DFT results

## Ag₂ZnSnS₄ in I-42m, no. 121
PBE results
remark: doubtful: it includes the strain energy of another functional's geometry
formation energy from the elements: -0.37 eV atom⁻¹

## CaMgAsBr in Pmm2
SevenNet-0 (machine-learned potential) results
remark: without LO-TO splitting
highest Γ-point phonon frequency: 270 cm-1

## ordered Sn₀.₂₅Si₀.₂₅Ge₀.₅ in P6₃mc, no. 186
PBEsol results
cell volume per atom: 24.9 Å³ per atom

## W₄TaSi₇ in Amm2, no. 38, at 4 GPa
vdW-DF-cx results
DOS within ~0.4 eV of EF: 0.339 states/eV per atom

## ordered Ta₀.₅Nb₀.₅P in P-6m2, no. 187, +0.75% biaxial strain in the (0001) plane
revPBE results
remark: doubtful
DOS within ~0.2 eV of EF: 0.181 states/eV per atom

## Mg₅Cu₂O₇ in I4/mmm, no. 139
SevenNet-0 (machine-learned potential) results
remark: without LO-TO splitting
highest Γ-point phonon frequency: 511 cm-1

## Ge₇C in P3m1, no. 156
PET-MAD-S 1.6 (machine-learned potential) results
remark: without LO-TO splitting
highest Γ-point phonon frequency: 634 cm-1

## Mo₄InSe₈ in F-43m, no. 216
PET-OMat-S (machine-learned potential) results
longitudinal wave velocity of the polycrystalline aggregate: 4.106 km s⁻¹
polycrystalline shear wave velocity: 2.209 km s⁻¹
elastic Debye temperature θD: 263.1 K

## spherocobaltite (CoCO₃), +3% uniaxial strain along [0001], other dimensions held
CHGNet 0.3.0 (machine-learned potential) results
remark: without LO-TO splitting
highest Γ-point phonon frequency: 1091 cm-1

## rock-salt LaAs in Fm-3m, +1.5% uniaxial strain along [110], other dimensions held
PBEsol results
min. optical phonon freq. at Γ (imag. as negative): 119.7 cm-1

## VO2 in Fm-3m
PET-OMat-S (machine-learned potential) results
energy relative to the I4/m phase: 157.2 meV per atom

## Ga₃Al₃PSb₅ in P3m1, no. 156
LDA results
cell volume per atom: 26.8 Å³ per atom

## CdSnGe₂O₄ in I4mm, no. 107
LDA results
elastic constant C33: 114.2 GPa
elastic constant C44: 29.07 GPa
ν (Hill average): 0.352

## Na₂NiO₂ in P-3m1, no. 164
HSE06 results
maximum local spin moment: 1.463 Bohr magnetons

## Ta₂Ru₂NiCo₃ in C2/m, no. 12
MACE-MPA-0 (machine-learned potential) results
VRH shear modulus G: 107.3 GPa
modulus of elasticity (Hill average): 281.0 GPa

## InAl4Sb5 in R3m
PET-OMAD-S (machine-learned potential) results
elastic constant C44: 23.45 GPa
ν (Hill average): 0.269
HV (empirical estimate): 4.080 GPa
longitudinal wave velocity of the polycrystalline aggregate: 4.320 km s⁻¹
polycrystalline shear wave velocity: 2.429 km s⁻¹
elastic Debye temperature θD: 258.5 K

## AuPdSn₂ in P3m1, no. 156
PET-OMat-S (machine-learned potential) results
elastic constant C44: 30.33 GPa
ν (Hill average): 0.413

## ordered Sb₂Se₀.₅Te₂.₅ in C2/m, no. 12, -1.5% uniaxial strain along [100]
PET-OMAD-S (machine-learned potential) results
cell volume per atom: 30.3 Å³ per atom

## Mg2TiSiO6 in R3, -2% uniaxial strain along [1-100]
PET-MAD-S 1.6 (machine-learned potential) results
cell volume per atom: 9.4 Å³ per atom

## LiAuF₆ in R-3, no. 148, +1.6% biaxial strain in the (0001) plane, other dimensions held
PBEsol results
min. optical phonon freq. at Γ (imag. as negative): 95.78 cm-1

## WGeO₄ in P4/mmm, no. 123
MACE-MPA-0 (machine-learned potential) results
cell volume per atom: 10.1 Å³ per atom

## ScCo₄Si in P-6m2, no. 187
r2SCAN results
calculated E_gap: 0.00 eV

## SnGe2Si3N8 in Pm
PBEsol results
calculated lowest direct bandgap: 2.570 eV

## B4N3As in Pmm2
GFN1-xTB (tight binding) results
remark: doubtful: it relaxed to a cell whose proportions differ from the given one's by over 8%
cell volume per atom: 10.2 Å³ per atom

## SnGe₂SiO₈ in C2/m, no. 12, +1% biaxial strain in the (001) plane
rigid-ion Morse (force field) results
ΔE vs. the undeformed cell: 2.904 meV per atom
mean in-plane normal stress in the tension-positive convention: 4.714 GPa

## CaLaPd4As4 in C2/m, on the lattice of SrLaPd4As4
PBEsol results
mean NN distance: 2.674 Å
⟨dNN⟩ (Ca site, 16-fold coordination): 3.329 Å

## Cd3Ga2SnO8 in Cm, +2.4% biaxial strain in the (001) plane
PBE+D3(BJ) results
calculated E_gap: 0.56 eV

## c-HfO₂, at 3 GPa
LDA results
hole effective mass mh* harmonically averaged over directions: 0.711 m0

## Sr₂NbTiO₆ in P4/mmm, no. 123
r2SCAN results
cell volume per atom: 12.6 Å³ per atom

## HfTi₂Mo₃N₆ in P3m1, no. 156
PET-OMat-S (machine-learned potential) results
cell volume per atom: 10.3 Å³ per atom

## GaB5As6 in Pmm2, -2% uniaxial strain along [001]
PBEsol results
cell volume per atom: 14.8 Å³ per atom

## TiVSi4 in Amm2, +1.2% biaxial strain in the (001) plane
PBEsol results
a-axis length: 3.595 Å
cell length b: 3.496 Å
lattice constant c: 12.89 Å
density: 4.328 g/cm3
mean NN distance: 2.490 Å
shortest Ti–neighbor distance in the first coordination shell: 2.567 Å